Q: What does r2SCAN+rVV10 give for a substrate-free Hf0.5Zr0.5O2 film with a thickness of 6 cation layers, cut parallel to the (001) plane of the polar Pca21 crystal (polar along c, alternating Hf/Zr cation planes, 26 Å² surface cell with 3 H2O added per face, faces named after the polarization direction as cut) (remark: not checked against measurements; the film left that phase as it relaxed, and what it became depends on the search)?
A: The deviation of the cation interplanar spacing d_1,2 from its bulk value (planes indexed from the surface with positive polarization charge) is 9.8 %, the deviation of the cation interplanar spacing d_2,3 from its bulk value (planes indexed from the surface with positive polarization charge) is -7.5 %, the deviation of the cation interplanar spacing d_3,4 from its bulk value (planes indexed from the surface with positive polarization charge) is 11.1 %, the deviation of the cation interplanar spacing d_4,5 from its bulk value (planes indexed from the surface with positive polarization charge) is -7.4 % and the deviation of the cation interplanar spacing d_5,6 from its bulk value (planes indexed from the surface with positive polarization charge) is 9.8 %.